DFT results

HfV2O7 (Pa-3), Lu substituting for Hf, 1 in 4 by r²SCAN (remark: doubtful) -> substitution energy E_sub 2.9 eV
Cs₂CuAuBr₆ (I4/mmm, no. 139), (100) face, 11.3 Å slab by HISS+SOC -> calculated Eg^dir 1.968 eV
Ga2BP3 (P3m1) by HISS -> calculated Eg^dir 2.057 eV
ScAs3S6 (P21/m), Sn substituting for As (site 1 of 3), 1 in 12 by rVV10 -> substitution energy E_sub -0.4 eV
Cs₂MnF₂Cl₄ (I4/mmm, no. 139), (100) face, 10.3 Å slab by HSE -> calculated band gap 1.8 eV
Ba₇SrPb₂Te₁₀ (Amm2, no. 38) by GGA-PBEsol -> effective mass of electrons 0.19 m_e
Cu₂ZnPbS₄ (Pmn2₁, no. 31) by GGA-PBEsol -> formation enthalpy -0.4 eV atom⁻¹
HfRh₃Ge₂ (P6₃/mmc, no. 194), (101̄0) face, 11.0 Å slab by r²SCAN -> mean distance to the closest neighbouring atom 2.527 Å, extent of the slab's atomic coordinates along the surface normal 9.741 Å, shortest nearest-neighbor distance 2.365 Å
MgTiZn₆ (P4/mmm, no. 123) by HSE (remark: doubtful: it relaxed to a cell whose proportions differ from the given one's by over 8%) -> DOS within ~0.4 eV of EF 0.341 states/eV per atom
K₂Te₅ (C2/m, no. 12), neutral tellurium vacancy (VTe) (4-fold site), 28-atom cell, K-rich growth conditions by LDA (remark: doubtful: it includes the strain energy of another functional's geometry) -> defect formation enthalpy ΔHf 0.7 eV
In3Al2GaSb6 (P31m) by r²SCAN -> polycrystalline longitudinal elastic wave velocity vl 4.046 km s⁻¹, speed of sound (shear waves, polycrystal) 2.280 km s⁻¹, Debye temperature derived from elastic moduli 237.4 K
AuTlBr4 (C2/m), sheet, 1 layer by rVV10 -> ionization potential (IP) 6.7 eV
famatinite-type Cu₃AsSe₄, chlorine atom occupying a selenium lattice site (ClSe), 1 of 16 replaced by BEEF-vdW -> DOS within ~0.4 eV of EF 0.413 states/eV per atom
CrMnCoSi (F4̄3m, no. 216), (110) face, 4.0 Å slab by HSE -> calculated band gap 0.0 eV
BaMgO₂ (Pnma, no. 62), (010) face, 5.2 Å slab by HSE -> conduction band minimum below the vacuum level 1.4 eV
Hf₄ZrCo₅ (P4/mmm, no. 123), (110) face, 6.6 Å slab by GGA-PBEsol -> highest spin magnetic moment among all atomic sites 0.327 Bohr magnetons
CsBH₄ (F4̄3m, no. 216), (001) face, 14.4 Å slab by r²SCAN -> ionization potential (IP) 6.7 eV
CdZn3STe3 (Pmm2), neutral Cd vacancy, 32-atom cell, from the pure elements by r2SCAN+SOC (remark: doubtful: it includes the strain energy of another functional's geometry) -> defect formation enthalpy ΔHf 2.3 eV
Mn₄ZnGaC₂ (P6̄m2, no. 187), neutral manganese antisite on the gallium site (MnGa), 32-atom simulation cell, with respect to the elemental phases by rev-vdW-DF2 (remark: doubtful: it includes the strain energy of another functional's geometry) -> defect formation enthalpy ΔHf 1.2 eV
CeIrSb (Pnma, no. 62), (010) face, 6.8 Å slab by r²SCAN -> mean distance to the closest neighbouring atom 2.637 Å, extent of the slab's atomic coordinates along the surface normal 5.030 Å, shortest nearest-neighbor distance 2.491 Å
Ti3GaO (Cmcm) by r²SCAN -> DOS within ~0.2 eV of EF 0.633 states/eV per atom
LaYIrZn (F4̄3m, no. 216), barium atom occupying a lanthanum lattice site (BaLa), 1 of 8 replaced by PET-OMat-S (machine-learned potential) -> substitution energy E_sub 1.4 eV
CsCdAs (P4/nmm, no. 129), (100) face, 6.9 Å slab by HISS -> calculated Eg^dir 1.072 eV
Zr₂PdNiGe₄ (Pm, no. 6), indium atom occupying a germanium lattice site (InGe) (next to 3 Ge, 2 Ni, 2 Pd and 2 Zr), 1 of 16 replaced by HSE -> DOS within ~0.4 eV of EF 0.259 states/eV per atom
AlB2-type YB₂ (P6/mmm, no. 191), barium atom occupying an yttrium lattice site (BaY), 1 of 8 replaced by PET-OMAD-S (machine-learned potential) -> substitution energy E_sub 4.5 eV
β-WP₂, (100) face, 9.5 Å slab by r²SCAN -> DOS within ~0.2 eV of EF 0.566 states/eV per atom
Ba2Sc2Sb2P (I4/mmm), (100) surface, 12.3 Å film by r²SCAN -> workfunction 2.8 eV
CuAl2-type Ta₂Ni (I4/mcm, no. 140), aluminum atom occupying a nickel lattice site (AlNi), 1 of 8 replaced by GGA-PBEsol -> substitution energy E_sub 0.6 eV
WFeIr6 (P4/mmm), Au substituting for Ir (site 2 of 2), 1 in 24 by SOGGA -> DOS within ~0.4 eV of EF 0.689 states/eV per atom, net magnetic moment of the simulation cell (spin only) 0.000 Bohr magnetons, highest spin magnetic moment among all atomic sites 2.971 Bohr magnetons
YbH₂O₂Cl (P2₁/m, no. 11), (010) face, 7.0 Å slab by HSE (remark: doubtful; 4f levels left out) -> calculated Eg^dir 5.992 eV
Sr₂AuSb (P4/mmm, no. 123), neutral gold self-interstitial (Auᵢ), 32-atom supercell by r²SCAN -> DOS within ~0.4 eV of EF 0.271 states/eV per atom
Y₄N₂S₂Se (C2/m, no. 12) by mBEEF -> calculated band gap 1.9 eV